Q: What does PBEsol give for intermetallic MgIr3 (space group Imm2) (at 12 GPa)?
A: The theoretical energy gap is 0.00 eV.

Task: estimate the MACE-MPA-0 (machine-learned potential) result for Zn2Hg2SeTe3 (space group P3m1).
Answer: bulk modulus K 41 GPa

Q: What does HSE03+SOC give for Cu2CdGeSeTe3 (space group Cm)?
A: The theoretical energy gap is 0.34 eV.

Q: What does PBEsol give for rubidium zirconium fluoride (Rb2ZrF6) (space group Fm-3m) (remark: doubtful)?
A: The hole effective mass m_h* harmonically averaged over directions is 7.214 m_e.

Task: estimate the PET-OMat-S (machine-learned potential) result for MgHg4Se4Te (space group I-4m2) (+3.6% biaxial strain in the (001) plane, other dimensions held).
Answer: E_strained − E_unstrained 20.08 meV/atom and mean biaxial stress (tension positive) 2.659 GPa

Q: What does HSE06 give for sodium sulfide (NaS) (space group P-6m2)?
A: The theoretical direct band gap is 2.591 eV.

Q: What does HSE06 give for VSi2C3 (space group P3m1) (remark: without LO-TO splitting)?
A: The maximum zone-center phonon frequency (no LO-TO splitting) is 827 cm^-1.

Q: What does r2SCAN give for Cd2SnSiP4 (space group I-4) (remark: without LO-TO splitting)?
A: The maximum zone-center phonon frequency (no LO-TO splitting) is 455 cm^-1.

Task: estimate the r2SCAN result for intermetallic SrPtAuIn (space group R3m).
Answer: electronic DOS in a window of about ±0.2 eV centered on the Fermi energy 0.421 states/eV per atom, average Fermi velocity 7.655 10⁵ m/s, direction-averaged Drude plasma frequency 5.712 eV, ab-plane unscreened plasma frequency 6.580 eV, ħω_p,c 3.359 eV and bulk resistivity × MFP, directional mean 13.73 10⁻¹⁶ Ω m²

Task: estimate the r2SCAN result for MgCdZnO3 (space group P-3m1) (-1% uniaxial strain along [0001]).
Answer: volume 10.6 Å³ per atom

Task: estimate the LAK result for Sn5SSe2Te2 (space group R3m) (remark: doubtful: it includes the strain energy of another functional's geometry).
Answer: enthalpy of formation -0.24 eV atom⁻¹

Task: estimate the HISS result for Zn6S2Te3Se (space group P1).
Answer: CBM effective mass 0.16 m_e

Q: What does HSE06 give for anti-ReO3 Cu3N ((001) in-plane biaxial strain of +1.5%)?
A: The theoretical energy gap is 1.05 eV.
Experimentally, unstrained Cu3N (Pm-3m) has a band gap of 1.75 eV.

Q: What does HSE06 give for MgHgZnSe3 (space group Pmm2)?
A: The theoretical energy gap is 1.47 eV.

Q: What does PBEsol give for titanium palladium silicide (TiPdSi) (space group Pnma) (remark: without LO-TO splitting)?
A: The maximum zone-center phonon frequency (no LO-TO splitting) is 411 cm^-1.

Task: estimate the PET-MAD-S 1.6 (machine-learned potential) result for GeSi9C2 (space group Pmm2) (uniaxial [100] strain of +2.4%, laterally clamped) (remark: without LO-TO splitting).
Answer: maximum zone-center phonon frequency (no LO-TO splitting) 644 cm^-1

Q: What does TASK give for lithium lead chloride (LiPbCl3) (space group Pm)?
A: The hole effective mass m_h* harmonically averaged over directions is 2.999 m_e.

Task: estimate the DD-RSH-CAM result for Hf2ZrS2Se4 (space group C2/m) (-3% biaxial strain parallel to (001), zero out-of-plane strain).
Answer: theoretical energy gap 0.91 eV

Q: What does HSE06 give for intermetallic Ru2NiAl3 (space group Cmmm) (lattice parameters set to Ru2PtAl3 values)?
A: The theoretical energy gap is 0.00 eV.

Task: estimate the MACE-MPA-0 (machine-learned potential) result for SrCaTi2SnO8 (space group Cm).
Answer: enthalpy of formation -2.93 eV atom⁻¹

Q: What does HSE06 give for hafnium titanium sulfide (Hf5TiS6) (space group P-62m)?
A: The bulk modulus K is 160 GPa.

Task: estimate the HSE06 result for intermetallic TaW2Mo (space group Immm) (at 4 GPa) (remark: without LO-TO splitting).
Answer: maximum zone-center phonon frequency (no LO-TO splitting) 266 cm^-1

Task: estimate the optB88-vdW result for intermetallic Nb2Co (space group I4/mcm).
Answer: volume 15.6 Å³ per atom

Q: What does PET-OMat-S (machine-learned potential) give for intermetallic TiWMoIr (space group F-43m)?
A: The aggregate compressional wave velocity V_P is 5.200 km/s, the aggregate shear-wave velocity V_S is 2.679 km/s and the θ_D from elastic constants is 358.6 K.